Simulation summary

- ordered Si<sub>1.5</sub>Ge<sub>0.5</sub>C(100) surface (#44), d<sub>slab</sub> = 4.7 Å: PBEsol mean distance to the nearest neighbour 1.954 Å, distance between the film's outermost nuclei 4.413 Å, shortest distance between two atoms 1.815 Å
- Ga2AsP (Cm), (010) surface, 11.7 Å film: PBEsol mean distance to the nearest neighbour 2.356 Å, distance between the film's outermost nuclei 10.35 Å, shortest distance between two atoms 2.296 Å
- ThCo2Si2 (I4/mmm), (100) surface, 6.0 Å film: PBEsol mean distance to the nearest neighbour 2.367 Å, distance between the film's outermost nuclei 4.098 Å, shortest distance between two atoms 2.152 Å
- ordered InAs<sub>0.8</sub>Sb<sub>0.2</sub>(11-20) surface (#160), d<sub>slab</sub> = 8.7 Å: PBEsol mean distance to the nearest neighbour 2.643 Å, distance between the film's outermost nuclei 7.745 Å, shortest distance between two atoms 2.608 Å
- Hg<sub>2</sub>Zn<sub>3</sub>S<sub>4</sub>Se(11-20) surface (#160), d<sub>slab</sub> = 7.9 Å: r2SCAN mean distance to the nearest neighbour 2.357 Å, distance between the film's outermost nuclei 6.813 Å, shortest distance between two atoms 2.253 Å
- Pb<sub>3</sub>Sn<sub>2</sub>S<sub>5</sub>(010) surface (#12), d<sub>slab</sub> = 11.7 Å: r2SCAN mean distance to the nearest neighbour 2.627 Å, distance between the film's outermost nuclei 9.145 Å, shortest distance between two atoms 2.541 Å
- Au, (111) film, about 12 Å thick, with Ag for the outermost Au: PBEsol mean distance to the nearest neighbour 2.872 Å, distance from a replaced site to the nearest atom of the rest of the film 2.864 Å
- PbBr2 (Cmce), sheet, 2 layers: rev-vdW-DF2 mean distance to the nearest neighbour 3.052 Å, height between the outermost atoms 9.945 Å, mean spacing of the layers 6.533 Å